Computed values

r2SCAN predicts that triclinic dipotassium dimolybdate (K₂Mo₂O₇) [#2] (using the r2SCAN-rVV10 relaxed structure) (remark: of the electrons alone, at long wavelengths) has a refractive index of 1.80 and a birefringence of 0.229.

BEEF-vdW gives cubic strontium boride (SrB₆) [#221] a lattice constant a of 4.199 Å. In the lab, it shows a = 4.195 Å (CaB6 type).